First-principles data

At the r²SCAN + transition-state theory with a kT/h prefactor level, O vacancy near the amorphous HfO$_{2}$/amorphous InGa$_{3}$Zn$_{2}$O$_{8}$ interface (0.7 Å into the amorphous InGa3Zn2O8 from interface 1, total charge +2, reaction: H in the O vacancy + H on a nearby anion → the vacancy + H2) (remark: one path at one site in one model; the H2 is bound to the site; the reactants have a lower arrangement; not checked against measurements) shows a log10 of the zero-point-corrected forward rate per second (at 125 °C) of 0.9 and a log10 of the zero-point-corrected forward rate per second (at 400 °C) of 6.0. At the HISS + transition-state theory with a kT/h prefactor level, O vacancy near the amorphous SiO$_{2}$/amorphous InGaZnO$_{4}$ interface (2.2 Å into the amorphous InGaZnO4 from interface 1, total charge +2, reaction: H in the O vacancy + H on a nearby anion → the vacancy + H2) (remark: one path at one site in one model; not checked against measurements) shows a log10 of the zero-point-corrected forward rate per second (at 125 °C) of 2.1, a log10 of the zero-point-corrected forward rate per second (at 400 °C) of 6.7, a log10 of the zero-point-corrected reverse rate per second (at 125 °C) of 7.9 and a log10 of the zero-point-corrected reverse rate per second (at 400 °C) of 10.2. According to HSE06 + transition-state theory with a kT/h prefactor, an N dangling bond (backed by two Si) near the interface of nitrided SiO2 on Si0.75Ge0.25(110) strained to Si (0.3 Å into the amorphous SiO2 from interface 2, total charge 0, reaction: N-H → bare N + H in a nearby bond) (remark: one path at one site in one model; the bonds that change differ from those named; not checked against measurements) has a log10 of the zero-point-corrected forward rate per second (at 125 °C) of -25.3 and a log10 of the zero-point-corrected forward rate per second (at 400 °C) of -9.5. At the HSE06 + transition-state theory with a kT/h prefactor level, a regular Si-N bond near the interface of nitrided SiO2 on Si(001) (1.5 Å into the amorphous SiO2 from interface 1, total charge 0, reaction: Si-N + H2O → Si-OH + H-N) (remark: one path at one site in one model; not checked against measurements) shows a log10 of the zero-point-corrected forward rate per second (at 125 °C) of -1.9, a log10 of the zero-point-corrected forward rate per second (at 400 °C) of 4.4, a log10 of the zero-point-corrected reverse rate per second (at 125 °C) of 0.7 and a log10 of the zero-point-corrected reverse rate per second (at 400 °C) of 5.9. At the r²SCAN + transition-state theory with a kT/h prefactor level, a Ga dangling bond (backed by two As and one O) near the interface of Al2O3 on cation-terminated In0.5Ga0.5As(001) (0.5 Å into the In0.5Ga0.5As from interface 2, the lower cation-terminated (001) face of In0.5Ga0.5As against Al2O3, total charge +1, reaction: Ga-H + H on an anion → bare Ga + H2) (remark: one path at one site in one model; not checked against measurements) shows a log10 of the zero-point-corrected forward rate per second (at 125 °C) of 4.1, a log10 of the zero-point-corrected forward rate per second (at 400 °C) of 8.0, a log10 of the zero-point-corrected reverse rate per second (at 125 °C) of 9.0 and a log10 of the zero-point-corrected reverse rate per second (at 400 °C) of 10.8. According to HISS + transition-state theory with a kT/h prefactor, O vacancy near the amorphous Al$_{2}$O$_{3}$/amorphous InGaZn$_{4}$O$_{7}$ interface (1.0 Å into the amorphous InGaZn4O7 from interface 1, total charge +1, reaction: H in the O vacancy → the vacancy + H on a nearby anion) (remark: one path at one site in one model; not checked against measurements) has a log10 of the zero-point-corrected forward rate per second (at 125 °C) of -11.5, a log10 of the zero-point-corrected forward rate per second (at 400 °C) of -1.3, a log10 of the zero-point-corrected reverse rate per second (at 125 °C) of -6.2 and a log10 of the zero-point-corrected reverse rate per second (at 400 °C) of 1.9. At the r²SCAN+rVV10 + transition-state theory with a kT/h prefactor level, a C dangling bond back-bonded to three Si atoms near the interface of SiO$_{2}$ on the polar (0001) and (000-1) faces of 4H-SiC (0.8 Å into the 4H-SiC from interface 2, the C face, (000-1), of 4H-SiC against SiO2, total charge 0, reaction: C• + H2 → C-H + H) (remark: one path at one site in one model; the same calculation in HSE06 missed its lab check) shows a log10 of the zero-point-corrected forward rate per second (at 125 °C) of 5.3, a log10 of the zero-point-corrected forward rate per second (at 400 °C) of 8.6, a log10 of the zero-point-corrected reverse rate per second (at 125 °C) of 7.7 and a log10 of the zero-point-corrected reverse rate per second (at 400 °C) of 10.0. At the HISS + transition-state theory with a kT/h prefactor level, regular Zn–O bond near the interface between amorphous InGa$_{3}$Zn$_{2}$O$_{8}$ and amorphous Al$_{2}$O$_{3}$ on top of it (1.6 Å into the amorphous InGa3Zn2O8 from interface 1, total charge 0, reaction: Zn-O + H2O → Zn-OH + H-O) (remark: one path at one site in one model; the bonds that change differ from those named; not checked against measurements) shows a log10 of the zero-point-corrected forward rate per second (at 125 °C) of 2.1, a log10 of the zero-point-corrected forward rate per second (at 400 °C) of 6.8, a log10 of the zero-point-corrected reverse rate per second (at 125 °C) of 7.3 and a log10 of the zero-point-corrected reverse rate per second (at 400 °C) of 9.8. According to HISS + transition-state theory with a kT/h prefactor, Ge dangling bond back-bonded to two Ge and one O near the GeO$_{2}$/Ge(001) interface (0.9 Å into the Ge from interface 1, total charge 0, reaction: Ge-H → bare Ge + H on a nearby anion) (remark: one path at one site in one model; not checked against measurements) has a log10 of the zero-point-corrected forward rate per second (at 125 °C) of 1.2 and a log10 of the zero-point-corrected forward rate per second (at 400 °C) of 6.2. At the RPBE + transition-state theory with a kT/h prefactor level, an O vacancy near the interface of orthorhombic Hf$_{0.5}$Zr$_{0.5}$O$_{2}$(100) on amorphous SiO$_{2}$ (5.0 Å into the amorphous SiO2 from interface 1, total charge 0, reaction: Si-Si + H2 → Si-H + H-Si) (remark: one path at one site in one model; may include a change elsewhere in the stack; not checked against measurements) shows a log10 of the zero-point-corrected forward rate per second (at 125 °C) of -14.7, a log10 of the zero-point-corrected forward rate per second (at 400 °C) of -3.2, a log10 of the zero-point-corrected reverse rate per second (at 125 °C) of -21.0 and a log10 of the zero-point-corrected reverse rate per second (at 400 °C) of -6.9. According to RPBE + transition-state theory with a kT/h prefactor, a regular Si-O bond near the interface of HfO2/SiO2 on Si(001) (1.7 Å into the amorphous SiO2 from interface 1, the upper (001) face of Si against SiO2, total charge 0, reaction: among the atoms of Si-O + H2O, a step that breaks Hf-O and O-H and forms O-H and Si-O) (remark: one path at one site in one model; a more direct path may be much lower; not checked against measurements) has a log10 of the zero-point-corrected forward rate per second (at 125 °C) of -21.5, a log10 of the zero-point-corrected forward rate per second (at 400 °C) of -7.2, a log10 of the zero-point-corrected reverse rate per second (at 125 °C) of 7.7 and a log10 of the zero-point-corrected reverse rate per second (at 400 °C) of 10.1. At the LC-ωPBE + transition-state theory with a kT/h prefactor level, a Si DB backed by three C atoms near the 4H-SiC(0001)/Al$_{2}$O$_{3}$ interface (0.8 Å into the 4H-SiC from interface 1, the Si face, (0001), of 4H-SiC against Al2O3, total charge 0, reaction: Si• + H2 → Si-H + H) (remark: one path at one site in one model; the same calculation in HSE06 missed its lab check) shows a log10 of the zero-point-corrected forward rate per second (at 125 °C) of 7.9 and a log10 of the zero-point-corrected forward rate per second (at 400 °C) of 10.2. According to r²SCAN + transition-state theory with a kT/h prefactor, O vacancy near the amorphous Al$_{2}$O$_{3}$/amorphous InGaZnO$_{4}$ interface (0.7 Å into the amorphous InGaZnO4 from interface 2, total charge +1, reaction: H in the O vacancy → the vacancy + H on a nearby anion) (remark: one path at one site in one model; may include a change elsewhere in the stack; not checked against measurements) has a log10 of the zero-point-corrected forward rate per second (at 125 °C) of -9.8, a log10 of the zero-point-corrected forward rate per second (at 400 °C) of -0.3, a log10 of the zero-point-corrected reverse rate per second (at 125 °C) of 4.9 and a log10 of the zero-point-corrected reverse rate per second (at 400 °C) of 8.4. At the r²SCAN+rVV10 + transition-state theory with a kT/h prefactor level, a •O≡Hf3 center near the interface of a-HfO$_{2}$ with single-layer WS$_{2}$ (1.4 Å into the amorphous HfO2 from interface 2, total charge 0, reaction: O-H + H′2 → O-H′ + HH′) (remark: one path at one site in one model; more than one step, with one saddle converged; not checked against measurements) shows a log10 of the zero-point-corrected forward rate per second (at 125 °C) of 0.8, a log10 of the zero-point-corrected forward rate per second (at 400 °C) of 6.0, a log10 of the zero-point-corrected reverse rate per second (at 125 °C) of 0.8 and a log10 of the zero-point-corrected reverse rate per second (at 400 °C) of 6.0. According to HSE06 + transition-state theory with a kT/h prefactor, O vacancy near the amorphous HfO$_{2}$/amorphous InGaZn$_{4}$O$_{7}$ interface (2.0 Å into the amorphous InGaZn4O7 from interface 2, total charge +2, reaction: H in the O vacancy + H on a nearby anion → the vacancy + H2) (remark: one path at one site in one model; the H2 is bound to the site; not checked against measurements) has a log10 of the zero-point-corrected forward rate per second (at 125 °C) of -8.1, a log10 of the zero-point-corrected forward rate per second (at 400 °C) of 0.7, a log10 of the zero-point-corrected reverse rate per second (at 125 °C) of 4.4 and a log10 of the zero-point-corrected reverse rate per second (at 400 °C) of 8.1. At the r²SCAN+rVV10 + transition-state theory with a kT/h prefactor level, a •N≡Al2Ga center near the Si$_{3}$N$_{4}$ interface with polar Al$_{0.25}$Ga$_{0.75}$N surfaces (0.8 Å into the Al0.25Ga0.75N from interface 2, the N face, (000-1), of Al0.25Ga0.75N against Si3N4, total charge 0, reaction: N-H + H′2 → N-H′ + HH′) (remark: one path at one site in one model; an end point may not be fully relaxed; more than one step, with one saddle converged; not checked against measurements) shows a log10 of the zero-point-corrected forward rate per second (at 125 °C) of 4.2 and a log10 of the zero-point-corrected forward rate per second (at 400 °C) of 8.0. At the HSE06 + transition-state theory with a kT/h prefactor level, an O vacancy near the amorphous SiO$_{2}$/β-Ga$_{2}$O$_{3}$($\bar{2}$01) interface (1.0 Å into the β-Ga2O3 from interface 1, total charge 0, reaction: the O vacancy + H2 → 2 H on its cations) (remark: one path at one site in one model; not checked against measurements) shows a log10 of the zero-point-corrected forward rate per second (at 125 °C) of -10.3, a log10 of the zero-point-corrected forward rate per second (at 400 °C) of -0.6, a log10 of the zero-point-corrected reverse rate per second (at 125 °C) of -12.2 and a log10 of the zero-point-corrected reverse rate per second (at 400 °C) of -1.7. At the r²SCAN + transition-state theory with a kT/h prefactor level, O vacancy near the amorphous HfO$_{2}$/amorphous In$_{2}$O$_{3}$ interface (0.3 Å into the amorphous In2O3 from interface 2, total charge +1, reaction: H in the O vacancy → the vacancy + H on a nearby anion) (remark: one path at one site in one model; not checked against measurements) shows a log10 of the zero-point-corrected forward rate per second (at 125 °C) of -3.0 and a log10 of the zero-point-corrected forward rate per second (at 400 °C) of 3.7. At the RPBE + transition-state theory with a kT/h prefactor level, O vacancy near the amorphous HfO$_{2}$/amorphous In$_{3}$GaZn$_{2}$O$_{8}$ interface (0.5 Å into the amorphous In3GaZn2O8 from interface 1, total charge 0, reaction: the O vacancy + H2 → 2 H on its cations) (remark: one path at one site in one model; not checked against measurements) shows a log10 of the zero-point-corrected forward rate per second (at 125 °C) of 0.8, a log10 of the zero-point-corrected forward rate per second (at 400 °C) of 6.0, a log10 of the zero-point-corrected reverse rate per second (at 125 °C) of 4.1 and a log10 of the zero-point-corrected reverse rate per second (at 400 °C) of 7.9. At the r²SCAN + transition-state theory with a kT/h prefactor level, Ge dangling bond back-bonded to two Ge and one O near the Al$_{2}$O$_{3}$/Ge(001) interface (0.3 Å into the Ge from interface 2, the lower (001) face of Ge against Al2O3, total charge +1, reaction: Ge-H + H on an anion → bare Ge + H2) (remark: one path at one site in one model; not checked against measurements) shows a log10 of the zero-point-corrected forward rate per second (at 125 °C) of -1.5, a log10 of the zero-point-corrected forward rate per second (at 400 °C) of 4.6, a log10 of the zero-point-corrected reverse rate per second (at 125 °C) of 10.7 and a log10 of the zero-point-corrected reverse rate per second (at 400 °C) of 11.8. At the HSE06 + transition-state theory with a kT/h prefactor level, V_O near the interfaces of SiO$_{2}$ on polar-terminated Al$_{0.25}$Ga$_{0.75}$N (1.0 Å into the amorphous SiO2 from interface 1, the metal face, (0001), of Al0.25Ga0.75N against SiO2, total charge 0, reaction: the O vacancy + H2 → 2 H on its cations) (remark: one path at one site in one model; the reactants have a lower arrangement; not checked against measurements) shows a log10 of the zero-point-corrected forward rate per second (at 125 °C) of 7.2 and a log10 of the zero-point-corrected forward rate per second (at 400 °C) of 9.8. According to HSE06 + transition-state theory with a kT/h prefactor, a near-interface N dangling bond with three Ga back bonds for Si$_{3}$N$_{4}$ on polar-oriented GaN (0.8 Å into the GaN from interface 2, the N face, (000-1), of GaN against Si3N4, total charge 0, reaction: N-H → bare N + H on a nearby anion) (remark: one path at one site in one model; not checked against measurements) has a log10 of the zero-point-corrected forward rate per second (at 125 °C) of 4.7, a log10 of the zero-point-corrected forward rate per second (at 400 °C) of 8.3, a log10 of the zero-point-corrected reverse rate per second (at 125 °C) of 6.3 and a log10 of the zero-point-corrected reverse rate per second (at 400 °C) of 9.2. According to r²SCAN + transition-state theory with a kT/h prefactor, a regular Hf-O bond near the interface of monoclinic HfO2(001) on amorphous SiO2 (0.3 Å into the monoclinic HfO2 from interface 1, total charge 0, reaction: Hf-O + NH3 → Hf-NH2 + H-O) (remark: one path at one site in one model; not checked against measurements) has a log10 of the zero-point-corrected forward rate per second (at 125 °C) of -14.2, a log10 of the zero-point-corrected forward rate per second (at 400 °C) of -2.9, a log10 of the zero-point-corrected reverse rate per second (at 125 °C) of 4.0 and a log10 of the zero-point-corrected reverse rate per second (at 400 °C) of 7.9. At the r²SCAN + transition-state theory with a kT/h prefactor level, a regular Al-O bond near the interface of Al2O3 on GaN(0001) (1.6 Å into the amorphous Al2O3 from interface 1, the Ga face, (0001), of GaN against Al2O3, total charge 0, reaction: among the atoms of Al-O + H2, a step that breaks Ga-O, O-Al and H-H and forms Ga-H and O-H) (remark: one path at one site in one model; a more direct path may be much lower; not checked against measurements) shows a log10 of the zero-point-corrected forward rate per second (at 125 °C) of 2.5, a log10 of the zero-point-corrected forward rate per second (at 400 °C) of 7.0, a log10 of the zero-point-corrected reverse rate per second (at 125 °C) of 9.2 and a log10 of the zero-point-corrected reverse rate per second (at 400 °C) of 10.9.